Computed values

OH-terminated α-cristobalite SiO2(101), 4.9 single SiOH/nm², reaction O-SiH2(NEt2)* + OH → O-SiH2(OH)* + NEt2 (ligand's substitution by a radical; following O-H* + SiH2(NEt2)2 → O-SiH2(NEt2)* + HNEt2; the grafted Si is bonded to one O of the surface), in-plane supercell area 1.63 nm²; ωB97M-V//r2SCAN+rVV10 (remark: not checked against measurements; no saddle was found); Ea,overall incl. desorption (largest energy increase from any state to a later one): 0.74 eV
hydroxylated α-Al2O3(0001) with 15.3 bridging OH/nm², reaction O-H* + VOCl3 → O-VOCl2* + HCl (first ligand exchange), in-plane supercell area 1.37 nm²; r2SCAN+rVV10 (remark: this method missed its lab check on barriers; a higher saddle may lie on the way; the path ends above the lowest product, and the step's own rise may be far lower; the saddle covers only a later part of the step); Ea,overall incl. desorption (largest energy increase from any state to a later one): 0.62 eV